Computed values

When tetragonal HfO2 ((001) in-plane biaxial strain of +0.5%) is calculated with rVV10, the strain-induced change in total energy is 0.885 meV/atom and the average in-plane stress (tensile positive) is 2.730 GPa.